{"compound": "TaRh2Al", "system": "(110) film, about 10 Å thick, with In for the outermost Al", "method": "r²SCAN", "work function Φ [eV]": 4.56}
{"compound": "CaSb", "space_group": "P6_3/mmc", "system": "(10-10) surface, 8.2-Å-thick slab", "method": "r²SCAN", "work function Φ [eV]": 2.98}
{"compound": "CdZr", "space_group": "P4/nmm", "system": "(101) surface, 8.7-Å-thick slab", "method": "r2SCAN+SOC", "work function Φ [eV]": 3.65}
{"compound": "orthorhombic SnTi3", "system": "(010) surface, 5.2-Å-thick slab", "method": "r²SCAN", "work function Φ [eV]": 4.29}
{"compound": "ZnAgAu2", "space_group": "P4/mmm", "system": "(110) surface, 6.3-Å-thick slab", "method": "HSE12s", "work function Φ [eV]": 4.39}
{"compound": "Y3PTe2", "space_group": "P-3m1", "system": "(10-10) surface, 10.7 Å film", "method": "SCAN+rVV10", "work function Φ [eV]": 3.53}
{"compound": "Zr2AuGe2", "space_group": "P4/mbm", "system": "(100) surface, 6.8 Å film", "method": "rev-vdW-DF2", "work function Φ [eV]": 3.67}
{"compound": "ZnCaBa", "system": "(100) thin film, approximately 14 Å thick, indexed in the ordered unit cell, with Mg on the outermost Ca sites", "method": "HSE", "work function Φ [eV]": 2.69}
{"compound": "Ru3Ti5", "space_group": "P4/mmm", "system": "(110) surface, 8.6-Å-thick slab", "method": "GGA-PBEsol", "work function Φ [eV]": 4.38}
{"compound": "Zn3Ir2Ti3", "space_group": "P-62m", "system": "(10-10) surface, 18.1-Å-thick slab", "method": "r²SCAN", "work function Φ [eV]": 4.13}
{"compound": "UPS", "space_group": "P4/nmm", "system": "(100) surface, 3.7-Å-thick slab", "method": "PBEsol+SOC", "work function Φ [eV]": 4.36}
{"compound": "Zn5Ti2Si", "space_group": "Pbam", "system": "(100) surface, 10.9-Å-thick slab", "method": "r²SCAN", "work function Φ [eV]": 3.51}
{"compound": "rutile VO2", "space_group": "P4_2/mnm", "system": "(001) surface, 4.2-Å-thick slab", "method": "LDA", "remark": "doubtful: the result may owe much to the strain of another method's geometry", "work function Φ [eV]": 5.24, "expt.": "VO2 (P21/c): work function = 4.81 eV"}
{"compound": "HfTiGe", "space_group": "P-62m", "system": "(10-10) surface, 18.2 Å film", "method": "r2SCAN+SOC", "work function Φ [eV]": 3.86}
{"compound": "Ta2Ti2C3", "space_group": "C2/m", "system": "(001) surface, 5.2-Å-thick slab", "method": "r²SCAN", "work function Φ [eV]": 3.34}
{"compound": "Ca2Ir2Al3", "space_group": "C2/m", "system": "(100) surface, 9.4 Å film", "method": "r2SCAN+rVV10", "work function Φ [eV]": 3.49}
{"compound": "InAu2Pd", "space_group": "I-4m2", "system": "(100) surface, 6.2-Å-thick slab", "method": "HSE", "remark": "doubtful", "work function Φ [eV]": 4.54}
{"compound": "InAgAu", "space_group": "I4mm", "system": "(110) surface, 4.5-Å-thick slab", "method": "HISS", "remark": "doubtful", "work function Φ [eV]": 4.24}
{"compound": "Pt4Fe", "space_group": "I4/m", "system": "(100) surface, 9.2-Å-thick slab", "method": "HSE", "work function Φ [eV]": 5.01}
{"compound": "Ni3P", "system": "(001) thin film, ~10 Å thick, outermost Ni replaced by Co", "method": "GGA-PBEsol", "work function Φ [eV]": 4.03}
{"compound": "PtNbGe", "space_group": "Pnma", "system": "(001) surface, 11.2-Å-thick slab", "method": "r2SCAN+SOC", "work function Φ [eV]": 4.49}
{"compound": "ZnCaGe", "space_group": "P-62m", "system": "(10-10) surface, 6.0-Å-thick slab", "method": "BEEF-vdW", "work function Φ [eV]": 3.29}
{"compound": "PtZr2Ge", "system": "(010) thin film, approximately 8 Å thick, indexed in the ordered unit cell, with Ag on the outermost Pt sites", "method": "r²SCAN", "work function Φ [eV]": 3.74}
{"compound": "ordered Mg0.5Zn0.5Sc", "space_group": "P4mm", "system": "(110) surface, 11.1-Å-thick slab", "method": "AM05", "work function Φ [eV]": 2.69}